According to HSE, HfVSe4 in Pc has a calculated band gap of 0.00 eV.
At the GGA-PBEsol level, In₃O₄Br in P4/mmm, no. 123 (under 4 GPa pressure) shows a volume of 14.9 Å³ per atom.
At the GGA-PBEsol level, TiZrHf₂O₈ in C222, no. 21 shows a volume of 13.2 Å³ per atom.
According to LAK, TiHfAl₄O₁₀ in Amm2, no. 38 (-2.4% biaxial strain parallel to (001)) has an electron effective mass of 4.85 electron masses.